Calculated properties

G0W0 from r²SCAN, before the exciton run on ordered ZnSe0.2S0.8 (I-4m2, No. 119) finished: one-shot GW bandgap before subtracting the exciton binding energy = 3.27 eV
G0W0 from r²SCAN, before the exciton run on Tl2B2Se7 (C2/c) finished: one-shot GW bandgap before subtracting the exciton binding energy = 2.45 eV
G0W0 from r²SCAN, before the exciton run on SrB2Se4 (I422, No. 97) finished: one-shot GW bandgap before subtracting the exciton binding energy = 3.12 eV
G0W0 from r²SCAN, before the exciton run on TlSe-type TlInS2 finished: one-shot GW bandgap before subtracting the exciton binding energy = 1.99 eV